DFT results

When a Si dangling bond (backed by three O) near the interface of nitrided SiO2 on Si(001) (5.8 Å into the amorphous SiO2 from interface 1, total charge 0, reaction: Si-H → bare Si + H on a nearby anion) is calculated with r²SCAN (remark: one path at one site in one model; only H's modes are counted; the same calculation in HSE06 missed its lab check), the ZPE correction to Ea,fwd with ordinary hydrogen (protium) is -0.096 eV, the zero-point energy of the transition state minus that of the reactant state, with deuterium is -0.068 eV, the ΔZPE‡_rev (H) is -0.151 eV, the zero-point shift of the backward barrier, ²H is -0.107 eV, the ZPE correction to the reaction energy (H) is 0.055 eV and the ΔZPE of reaction for D is 0.039 eV.

We ran transition-state theory on r2SCAN+rVV10 on MoCl5 adsorbed on a full inhibitor layer of 3-hexyne (bound by hexyne → C6H9* + ½ H2; 3.3 per nm²) on bare (110) face of molybdenum (1.54 nm² slab cell, gas phase at 10 Pa) (remark: not checked against measurements; each molecule is taken to wait as the bound ion; the adsorbed precursor is ionized, so this holds only at about one per cell; with estimated vibrations) and found that its log10 of the equilibrium fractional coverage of the molecular (non-dissociated) precursor state at 400 °C, ignoring its reactions is -1.4.

We ran r2SCAN+rVV10 on SiMe3(OMe) adsorbed on Si0.5Ge0.5(100)-(2×1), with one H on each dimer atom (not dissociated, surface concentration 0.82E14 cm-2) (remark: not checked against measurements; one random arrangement of the alloy) and found that its electronic adsorption energy ΔE_ads, exothermic negative is -0.38 eV.

When *AlHBr2 → *AlBr2 + *H on Al3Ta(110) (Al-terminated) is calculated with r2SCAN+rVV10//rev-vdW-DF2 (remark: the same calculation in rev-vdW-DF2 missed its lab check; the top lies below the separated reactants or products), the activation barrier relative to the adsorbed reactant is 0.62 eV and the transition-state energy referenced to the vapour-phase reactant is -1.92 eV.

We ran HSE on an N DB (two Si backbonds) + H near the Si3N4/Si(001) interface (3.4 Å deep in a-Si3N4, measured from interface 1) (remark: one site in one model) and found that its net spin moment, q = 0 is 0.00 μB.

We ran ωB97M-V//r2SCAN+rVV10 on AlN(0001) with NH2 on three of every four top Al atoms and NH3 on the fourth, with adsorbed B2H6 (not dissociated, surface concentration 1.00E14 cm-2) (remark: not checked against measurements; the slab has an unscreened polarization field) and found that its electronic adsorption energy ΔE_ads, exothermic negative is -0.29 eV.

We ran r2SCAN+rVV10 on the reaction Al-O + CH3OH → Al-OCH3 + H-O of one molecule with one Al-O bond in a-Al2O3 (at one 1.91 Å bond picked as typical, with the attacked Al bonded to 5 O, and the leaving O to 4 Al at angles of 91°, 92° and 156° to the bond, in the product) (remark: a learned potential made the glass; other bonds change too; the attacked bond doesn't fully break) and found that its q_Bader(attacked Al) is 2.52 e, its leaving O Bader charge is -1.53 e, its partial charge (Bader) on the molecule's O is -1.39 e and its AIM charge on the hydrogen atom being transferred is 0.64 e.

We ran r2SCAN+rVV10 on tetrakis(dimethylamido)hafnium adsorbed on a full inhibitor layer of 2,2,6,6-tetramethyl-3,5-heptanedione (enol) (bound by Hthd → C11H19O2* + ½ H2; 1.9 per nm²) on bare (0001) face of ruthenium (1.57 nm² supercell) (remark: not checked against measurements) and found that its ΔE_ads for the molecularly adsorbed state (negative = stable) is -0.68 eV.

We ran HSE on a Ga vacancy with extra H near the interface of a-Al2O3 deposited on a-InGa3Zn2O8 (2.2 Å deep in a-InGa3Zn2O8, measured from interface 1) (remark: one site in one model) and found that its net spin moment, q = 0 is 0.00 μB, its shortest bond length of the H atom, to O, charge state 0 is 0.982 Å and its IAO atomic charge of H for the defect in charge state 0 is 0.39 e.

We ran PBE0-D3(BJ)/SMD//B3LYP-D4 on the reaction of the OH⁻ anion with Ge(GeH3)2(OH)–SiH3 (model compound for SiGe) that cleaves the Ge–Si linkage in water (3 added explicit waters, c(etchant) = 1 mol/L, along the associative path) (remark: this method missed its lab check) and found that its relative free energy of the product complex (PC) at 25 °C, with the sum of the isolated reactants set to zero is 18.5 kJ mol⁻¹.

When one Li interstitial in phosphorus-doped silica glass with one P per eight Si (q = +1, EF = Eg/2 above the VBM, average of the lowest-energy sites of all cells) is calculated with HSE06 on r2SCAN geometries (remark: not checked against measurements; the glass is a bond-switching model), the E_sol (ref. free Li atom) is -3.81 eV.

When the gas-phase dissociative ionization e⁻ + AlCl2(Me-amd) → AlCl(Me-amd) + Cl⁺ + 2 e⁻ (Me-amd: N,N'-dimethylacetamidinato) is calculated with ωB97M-V//ωB97X-D3(BJ) (remark: not checked against measurements), the 0 K thermochemical threshold energy is 18.45 eV.

When the formation of [Ag(CH2N5)(H2O)] and 4 H2O from [Ag(H2O)5]⁺ and CH2N5⁻ in aqueous solution (ligand, in any protonation state: 5-aminotetrazolate) is calculated with ωB97M-V/SMD//B3LYP-D4 with no outer waters (remark: this method missed its lab check; the method's mean absolute error on like measurements is 8.1 log units; a structure keeps a stray imaginary mode), the log10 of the stability constant at 25 °C is 8.5 and the standard reaction Gibbs energy at 25 °C is -48.7 kJ mol⁻¹.

We ran transition-state theory on r2SCAN+rVV10 on the reaction [C5H7O2]* + MoOF4 → F* + [C5H7O2]MoOF3 at a full inhibitor layer of acetylacetone (enol) (bound by Hacac + NH2* → C5H7O2* + NH3; 3.4 per nm²), less one molecule per cell, on amorphous Si3N4 surface with 4.3 NH2 nm⁻² and 4.3 NH nm⁻² (1.16 nm² slab cell, gas phase at 10 Pa) (remark: not checked against measurements; an unconfirmed saddle; its edge-sharing tetrahedra may be unusually reactive; one patch of a glass that a learned potential made; the slab has a lower form; with estimated vibrations) and found that its log₁₀ of the Arrhenius prefactor for the surface reaction starting from the adsorbed state, in s⁻¹, at 400 °C is 13.2 and its log10 k_fwd (k_fwd in s⁻¹, adsorbed reactant) at 400 °C is -4.9.

When gaseous CHFBrI⁻ (doublet, in loosely held pieces, anion of: bromofluoroiodomethane) is calculated with ωB97X-D3(BJ), the Hirshfeld charge on C is -0.04 e, the Hirshfeld charge on H is 0.04 e, the Hirshfeld charge on F is -0.09 e, the Hirshfeld charge on Br is -0.07 e, the Hirshfeld charge on I is -0.84 e and the C Hirshfeld spin population is 0.69.

When the reaction B2H6 → B2H5* + H* (opening one of the surface's Si-Si bonds) on Si(100)-(2×1), with one H on each dimer atom (1.18 nm² cell, gas at 10 Pa) is calculated with transition-state theory on optB88-vdW//r2SCAN+rVV10 (remark: r2SCAN+rVV10 missed its lab check on sticking probabilities; a lower path may exist; with estimated vibrations), the log10 of the net turnover frequency in s⁻¹ at 150 °C, neglecting competing reactions is -28.6, the log10 of the net turnover frequency in s⁻¹ at 250 °C, neglecting competing reactions is -22.7, the log10 of the net turnover frequency in s⁻¹ at 350 °C, neglecting competing reactions is -18.6 and the log10 of the net turnover frequency in s⁻¹ at 450 °C, neglecting competing reactions is -15.7.

We ran CCSD(T)//ωB97X-D3(BJ) on gas-phase Bi(OH)2 fragmentation yielding Bi(OH) and OH (remark: not checked against measurements) and found that its bond dissociation energy (BDE) at 0 K is 2.71 eV.

When an isolated slab with 6 metal-atom layers built from bulk P21/c HfO2 in the (-111) orientation (bare, doped with 1 La for Hf and 1 F for O per 44 Å² cell, dopants in the middle layers) is calculated with r2SCAN+rVV10 (remark: not checked against measurements), the d_min(La–F) is 2.41 Å and the mean bond-vector change far from the dopant atoms is 0.03 Å.

We ran vdW-DF2 on H2Se adsorbed on bare Co(0001) (coverage 1.19 per nm², reacted: split into Se (on Co) and 2 × H (on Co), 2 Se-H bonds opened) (remark: the same calculation in r2SCAN+rVV10 missed its lab check; other products may be lower) and found that its adsorption energy of the reacted state relative to the gas-phase molecule (negative if exothermic) is -2.35 eV.

We ran ωB97M-V//ωB97X-D3(BJ) on the gas-phase dissociative ionization e⁻ + HfCpMe2 → HfCpMe + CH3⁺ + 2 e⁻ (remark: not checked against measurements; spin-contaminated) and found that its 0 K thermochemical threshold energy is 12.83 eV.

We ran transition-state theory on r2SCAN+rVV10 on (dimethylamino)trimethylsilane adsorbed on model SiOCH: methylated a-SiO2, 2.8 Si-CH3 nm⁻², 1.4 OH nm⁻² (1.45 nm² slab cell, gas phase at 10 Pa) (remark: not checked against measurements; one patch of a glass that a learned potential made; the slab may have a lower form) and found that its log10 of the equilibrium fractional coverage of the molecular (non-dissociated) precursor state at 250 °C, ignoring its reactions is -6.7.

When an O atom (bonded to 1 In and 3 Ga; 3.68 Å from the defect) at an O vacancy holding two H (charge +2; as one H on metal and a hydroxyl; the missing O was bonded to 3 In and 1 Zn; nearest metals In at 2.1 Å, In at 2.1 Å, In at 2.6 Å, Zn at 2.7 Å and Ga at 3.2 Å) in InGaZnO4 (amorphous, quench rate = 3 K/ps) is calculated with LAK on r2SCAN geometries (remark: such values missed their lab check; a learned potential made the glass), the ¹⁷O QCC (C_Q) is -2.53 MHz.

When the first transition structure in the reaction where the NH2O⁻ anion cleaves the Si–N bond of Si(NH2)2F–NHSiH3 (a molecular model of silicon nitride) in water (3 further explicit waters, etchant at 1 mol/L, associative path; at this point: Si-O forms) is calculated with ωB97M-V/SMD//B3LYP-D4, the Wiberg bond order between the central Si and the leaving N is 0.78, the intrinsic atomic orbital partial charge on the central silicon atom is 1.82 e, the leaving-nitrogen IAO charge is -1.21 e and the Wiberg bond order of the Si–O bond being formed is 0.11.

We ran HSE06 on r2SCAN geometries on a Zn atom (bonded to 4 O; to 5 O without the defect; 2.41 Å from the defect) at interstitial H (charge +1; as a hydroxyl; nearest metals Zn at 2.4 Å, Zn at 2.5 Å, Zn at 2.6 Å, Zn at 2.6 Å and Zn at 2.7 Å) in In-Zn-O in the amorphous phase (In:Zn at. ratio 1:5) (remark: such values missed their lab check; a learned potential made the glass; includes a lasting rearrangement of the glass) and found that its zinc-67 quadrupolar coupling C_Q is 18.9 MHz.